Calculated properties

FeCo6 (No. 166), -0.75% (0001) biaxial strain / DFT-PBEsol / strain component in the direction normal to (0001) 0.408 %
Hf3S4Se2 (No. 164), -1% (0001) biaxial strain / PBE+D3(BJ) / strain component in the direction normal to (0001) 0.443 %
Li2CoMn3O8 (R3m), +0.5% biaxial strain in the (0001) plane / DFT-PBEsol / strain component in the direction normal to (0001) -0.417 %
Ga5AlN6 (No. 157), +3% (0001) biaxial strain / DFT-PBEsol / strain component in the direction normal to (0001) -1.448 %